Simulation summary

## monoclinic HfO2, C-S pair (C_{O}–S_{O}), charge -1, spin 1/2, on the O site with 4 Hf at a mean 2.20 Å and the O site with 3 Hf at a mean 2.08 Å, about C1 symmetry, nucleus: Hf with 6 O at 2.10 to 2.23 Å, 1 C at 2.20 Å and 1 S at 3.02 Å, 2.2 Å from the atom with the most spin
r2SCAN on HSE06 geometries results
remark: this charge is never the stable one
∫(ρ↑ − ρ↓) dV over the atom's Voronoi cell: 0.001 electrons